DFT results

compound, symmetry, case, method, result
tetragonal Be2SnGeP4, "I-4, No. 82", P-site vacancy, r2SCAN with HSE06 band edges, zero phonon line (electron capture at charge +1) 1.05 eV; relaxation energy (electron capture at charge +1) 0.19 eV; mean phonon energy (electron capture at charge +1) 33 meV; lower bound on the Huang Rhys factor (electron capture at charge +1) 5.8; classical barrier to nonradiative capture (electron capture at charge +1) 0.94 eV; emission peak if radiative (electron capture at charge +1) 0.85 eV
orthorhombic (H3O)LiSO4, "Pna21, No. 33", "substitutional N on the O site, site 4a: 0.01 0.3 0.47", r2SCAN with HSE06 band edges, zero phonon line (electron capture at charge 0) 5.47 eV; relaxation energy (electron capture at charge 0) 2.30 eV; mean phonon energy (electron capture at charge 0) 101 meV; classical barrier to nonradiative capture (electron capture at charge 0) 1.09 eV; emission peak if radiative (electron capture at charge 0) 3.17 eV; emission width at 300 K (electron capture at charge 0) 1.16 eV